DFT results

Task: estimate the DFT-r2SCAN result for a neutral Ta-on-Nb antisite in TaNbRu4Co2 in P4/mmm (32-atom cell).
Answer: mean outward shift of the defect site's first shell of neighbours -0.002 Å and largest shift of a host atom 0.005 Å

Task: estimate the N12 result for a 2D form of SnGeBi$_{4}$Te$_{8}$.
Answer: electron affinity 3.99 eV

Task: estimate the DFT-HSE06 result for a neutral Sr vacancy (site 1 of 2) in Sr2NiGe in R3m (28-atom cell, from the pure elements) (remark: doubtful: it includes the strain energy of another functional's geometry).
Answer: formation energy 2.23 eV

Q: What does r2SCAN0 give for trigonal Pt$_{2}$Hf$_{2}$S$_{3}$Se$_{5}$ in P3m1?
A: The calculated widest gap near the Fermi level is 1.580 eV and the calculated gap between filled and empty levels is 1.580 eV.

Task: estimate the HISS result for the (100) surface plane of tetragonal HgNaPS$_{4}$ in I$\bar{4}$ (12.7 Å film) (remark: doubtful: the cells may differ in a second way, such as a distortion that only some of them made, so their differences needn't come from the stated change).
Answer: electron affinity 2.85 eV

Task: estimate the DFT (LDA) result for the (001) surface plane of cubic BaSiF$_{6}$ in Fm$\bar{3}$m (12.8 Å film) (remark: doubtful: it includes the strain energy of another functional's geometry).
Answer: surface energy 0.31 J/m2

Task: estimate the DFT-PBEsol result for cubic SrBaNaO$_{6}$I in F$\bar{4}$3m (remark: doubtful: the cell and its end members may not have kept one structure).
Answer: energy of mixing from NaBa2O6I and NaSr2O6I in the Fm-3m structure 5.402 meV/atom

Q: What does MS-PBEl give for the (11$\bar{2}$0) surface plane of trigonal PdCaSeO$_{6}$ in P312 (7.5 Å film)?
A: The ionization potential is 6.22 eV.

Task: estimate the HSE12s result for monoclinic Mg$_{2}$BN$_{2}$Br in C2/c.
Answer: calculated band gap 4.73 eV

Task: estimate the r2SCAN+D3(BJ)-ATM result for monoclinic Ga$_{6}$P$_{5}$As in C2.
Answer: formation energy -0.51 eV/atom

Q: What does SOGGA give for a neutral K vacancy in K2TeBr4I2 in C2/m (36-atom cell, from the pure elements) (remark: doubtful: it includes the strain energy of another functional's geometry)?
A: The formation energy is 4.08 eV.

Q: What does DFT-HSE06 give for a neutral missing oxygen atom (site 4 of 5) in rhombohedral In$_{2}$Cd$_{2}$O$_{5}$ in R3m (36-atom cell)?
A: The calculated widest gap near the Fermi level is 0.501 eV and the calculated gap between filled and empty levels is 0.501 eV.

Task: estimate the DFT-r2SCAN result for the (111) surface of vacancy-ordered double perovskite Rb2ZrCl6 in Fm-3m (11.7 Å film).
Answer: electron affinity 3.16 eV

Q: What does optB88-vdW give for monoclinic ZnPdNiLa$_{2}$ in Cm?
A: The volume is 22.0 Å³/atom.

Task: estimate the MACE-MPA-0 (machine-learned potential) result for the (11$\bar{2}$0) surface plane of rhombohedral Y$_{2}$TeS in R3m (5.9 Å film).
Answer: surface energy 0.79 J/m2

Task: estimate the DFT-HSE06 result for the (100) surface plane of orthorhombic Mg$_{3}$SSe$_{2}$ in Immm (9.5 Å film).
Answer: calculated smallest direct gap 1.905 eV

Task: estimate the DFT-HSE06 result for arsenic on the sulfur site (site 1 of 2) in orthorhombic Pb$_{5}$S$_{3}$Se$_{2}$ in Fmmm (1 in 9).
Answer: calculated gap between filled and empty levels 0.000 eV

Q: What does DFT-PBEsol give for Ba2SrGaO in P4/mmm?
A: The density of states within about 0.4 eV of the Fermi level is 0.668 states/eV per atom, the shear modulus (Hill average) is 22.04 GPa, the Young's modulus (Hill average) is 55.52 GPa, the elastic constant C11 is 66.35 GPa, the elastic constant C12 is 15.57 GPa and the elastic constant C13 is 28.42 GPa.

Q: What does vdW-DF-C09 give for a neutral missing tin atom in tetragonal Sn$_{4}$Ir$_{4}$Sr$_{3}$ in I$\bar{4}$2m (33-atom cell)?
A: The density of states within about 0.4 eV of the Fermi level is 0.540 states/eV per atom.

Task: estimate the DFT-HSE06 result for neutral gallium on the antimony site (next to 1 Al and 3 Ga) in monoclinic Al$_{3}$Ga$_{5}$As$_{6}$Sb$_{2}$ in Pm (32-atom cell, from the pure elements) (remark: doubtful: it includes the strain energy of another functional's geometry).
Answer: formation energy 1.83 eV

Task: estimate the SevenNet-0 (machine-learned potential) result for the (10$\bar{1}$0) surface plane of hexagonal Zn$_{2}$Ag$_{3}$Sc in P6$_{3}$/mmc (3.9 Å film).
Answer: surface energy 1.08 J/m2

Task: estimate the BEEF-vdW result for the (110) surface plane of monoclinic Cu$_{4}$Pt$_{2}$La$_{3}$ in C2/m (7.9 Å film).
Answer: surface energy 1.11 J/m2

Q: What does SevenNet-l3i5 (machine-learned potential) give for trigonal Al$_{6}$OsReU$_{4}$ in P$\bar{3}$m1?
A: The formation energy is -0.25 eV/atom.

Q: What does MGGAC give for tetragonal Pb$_{2}$Cl$_{5}$F in I4mm?
A: The hole mass (harmonic mean over directions) is 1.151 m_e.

Q: What does DFT (LDA) give for monoclinic Ga$_{2}$AlSi$_{3}$P$_{3}$ in Cm?
A: The hole mass (harmonic mean over directions) is 0.273 m_e.

Task: estimate the DFT-PBEsol result for the (11$\bar{2}$0) surface plane of trigonal CdYCsBr$_{6}$ in P312 (7.2 Å film).
Answer: surface energy 0.10 J/m2

Task: estimate the DFT-PBEsol result for tantalum on the niobium site in tetragonal MoW$_{6}$Nb in P4/mmm (1 in 4).
Answer: substitution energy -0.11 eV

Task: estimate the DFT-HSE06 result for the (11$\bar{2}$0) surface plane of hexagonal WZnN$_{2}$ in P6$_{3}$/mmc (5.8 Å film).
Answer: ionization potential 4.01 eV

Task: estimate the DFT-HSE06 result for monoclinic LaTeO$_{4}$F in C2/m.
Answer: calculated smallest direct gap 5.141 eV

Q: What does DFT (LDA) give for KNaLi4Ag2I8 in Cm?
A: The formation energy is -1.21 eV/atom.

Q: What does PBEsol+D3(BJ) give for InGaAl4As6 in Cm (remark: doubtful: it includes the strain energy of another functional's geometry)?
A: The energy of mixing from InAl2As3 and GaAl2As3 in the Imm2 structure is 2.756 meV/atom.

Q: What does r2SCAN+SOC give for hexagonal Sc$_{2}$SbSe in P$\bar{6}$m2 (remark: doubtful: it includes the strain energy of another functional's geometry)?
A: The formation energy is -1.47 eV/atom.